Computed values

1. GaCrO3 (R-3): r2SCAN+U formation enthalpy -2.3 eV per atom
2. BeAl2S4 (No. 121): r2SCAN+rVV10 formation enthalpy -1.3 eV per atom
3. LiAlSe2 (lithium aluminum diselenide) (No. 122): HSEsol formation enthalpy -1.2 eV per atom
4. K3AsS4 (potassium tetrathioarsenate) (No. 217): r²SCAN formation enthalpy -1.0 eV per atom
5. TiMnCo4Si2 (No. 166): r²SCAN formation enthalpy -0.6 eV per atom
6. LiNi2SbO6 (No. 146): r2SCAN+U formation enthalpy -1.4 eV per atom
7. Li4CoFe3O8 (Pm): r2SCAN+U formation enthalpy -1.8 eV per atom
8. Cs3Ho2F9 (No. 194): HSE formation enthalpy -3.6 eV per atom
9. RbPd2Sb2 (No. 139), no spin: r²SCAN formation enthalpy -0.5 eV per atom
10. Pb2TiSnO6 (No. 160): HSE formation enthalpy -1.9 eV per atom
11. Lu3CrO6 (Ia-3): r2SCAN+U formation enthalpy -3.5 eV per atom
12. Mg3Ni5Ga2H3 (No. 47): r²SCAN formation enthalpy -0.3 eV per atom